Calculated properties

compound  case  theory  remark  result
clean Si(111)-2×2 with adatoms  band of the Si-H stretch of SiH bonded to four Si (one mode per cell) at the reacting site after the step SiH4(g) → SiH3* + H* (at an adatom and the nearest rest atom (bare Si and bare Si)), 1.5 nm² cell  rev-vdW-DF2  not checked against measurements; the product may have lower forms  out-of-plane IR intensity per cell 49 km/mol
wurtzite AlN with La on 33.3% of the cation sites  (0001) film at +3% biaxial strain, one quasi-random Al32La16N48 cell  DFT (PBEsol)  the same calculation in r2SCAN+rVV10 missed its lab check  high-frequency dielectric constant perpendicular to the c axis 6.65; ε∞ parallel to c 6.59